First-principles data

Crystal; Case; Functional; Remark; Result
hydroxylated wurtzite ZnO(0001), with 5.6 bridging OH per nm²; "surface O atom (bonded to Zn, and to Hf of the adsorbate; 0.6 Å above the adsorbate-free surface's top heavy atom) beside the adsorbed product of the step O-H* + Hf(NMe2)4 → O-Hf(NMe2)3* + HNMe2, coverage 0.92 per nm²"; r2SCAN ΔSCF on r2SCAN+rVV10 geometries; "its lab check passed, but had no case like this; the slab has an unscreened polarization field; the slab's own field lowers the top's lines by roughly 0.2 eV against the substrate's; the product may have lower forms"; "O 1s core ionization energy (relative to the vacuum level of the surface with no adsorbate, calibrated using one experimental peak) 532.36 eV; XPS chemical shift of O 1s from the substrate component -0.92 eV; initial-state contribution to the O 1s core-level shift relative to the substrate peak -1.05 eV"
pristine (1̄11) facet of m-HfO₂; "surface O atom (bonded to 2 Hf, and to Co of the adsorbate; 0.1 Å above the adsorbate-free surface's top heavy atom) beside reacted dicobalt hexacarbonyl tert-butylacetylene (rearranged), coverage 0.76 per nm²"; HSE06 ΔSCF on r2SCAN+rVV10 geometries; "its lab check passed, but had no case like this; other products may be lower; less sure, as electrons probably drifted into a level that the hole pulls down"; "O 1s core ionization energy (relative to the vacuum level of the surface with no adsorbate, calibrated using one experimental peak) 534.88 eV; XPS chemical shift of O 1s from the substrate component -0.61 eV"
W(110)-(2×1) with 0.5 ML of O in threefold hollow sites; O atom (bonded to 3 W of the surface) of reacted HCOOH (split into CH2O (on W) and O (on W)), coverage 0.88 per nm²; PBEsol ΔSCF on r2SCAN+rVV10 geometries; "its lab check passed, but had no case like this; other products may be lower"; BE(O 1s) relative to the Fermi edge with single-line experimental calibration 530.59 eV
clean (110)-oriented GaAs surface; O atom (bonded to C and Al, and to Ga of the surface) of intact adsorbed AlMe2(OiPr), coverage 0.74 per nm²; PBEsol ΔSCF on r2SCAN+rVV10 geometries; its lab check passed, but had no case like this; O 1s core ionization energy (relative to the vacuum level of the surface with no adsorbate, calibrated using one experimental peak) 536.66 eV